compound & space group & theory & result \\
\hline
Ga$_{2}$MoO$_{4}$(SeO$_{3}$)$_{2}$ & Pnma, orthorhombic & DFT-r2SCAN & r2SCAN band gap without spin-orbit coupling 3.93 eV \\
C$_{10}$H$_{10}$Cl$_{6}$CoN$_{2}$ & P$\bar{1}$, triclinic & DFT-HSE06 & computed band-gap energy 3.4 eV \\
Sr3C3H2 & Cmcm & DFT-r2SCAN & enthalpy of formation -0.4 eV per atom \\
SrSO4 & I41/a & DFT-r2SCAN & electron effective mass for density of states calculations 0.47 m₀; N$_{c}$ at 300 K 8e+18 cm^-3; spacing of the two lowest CBs 0.65 eV; effective mass (holes) 4.4 m₀; density-of-states mass m$_{d}$* for holes 9.2 m₀; N$_{V}$ (300 K) 7e+20 cm^-3 \\